Crystal & Case & Theory & Remark & Energy of desorption of the volatile reaction product [eV] \\
\hline
hydroxylated m-ZrO$_{2}$($\bar{1}$11) with 4.5 bridging OH per nm² & reaction O-H* + (O)2Zr(NEtMe)2* → (O)3Zr(NEtMe)* + HNEtMe (later ligand exchange; following O-H* + Zr(NEtMe)4 → O-Zr(NEtMe)3* + HNEtMe and then O-H* + O-Zr(NEtMe)3* → (O)2Zr(NEtMe)2* + HNEtMe; the grafted Zr is bonded to four O of the surface), lateral cell size 1.33 nm² & RPBE//r2SCAN+rVV10 & not checked against measurements; may be largely strain & 0.71 \\